Compound & System & Method & Remark & O–Ti bond length [Å] & Substrate–adsorbate bond distance d(O–Ti) [Å] & H···A hydrogen-bond length (accepted from O) [Å] \\
\hline
hydroxyl-covered anatase TiO$_{2}$(001) with a terminal OH density of 4.7 × 10¹⁴ cm⁻² & surface O atom (bonded to Ti, and to Ti of the adsorbate; accepting an H bond from O; 0.1 Å above the adsorbate-free surface's top heavy atom) beside the adsorbed product of the step O-H* + Ti(NEt2)4 → O-Ti(NEt2)3* + HNEt2, at a coverage of 0.78/nm² & r2SCAN+rVV10 & the real surface's full reconstruction is left out; the product may have lower forms & 1.78 & 1.97 & 1.58 \\